Crystal	Functional	Remark	Bond dissociation energy (BDE) at 0 K [eV]
gas-phase dissociation Pt(MeCp)Me → PtMe + MeCp	ωB97M-V//ωB97X-D3(BJ)	not checked against measurements; a ground state's spin is unsure	2.30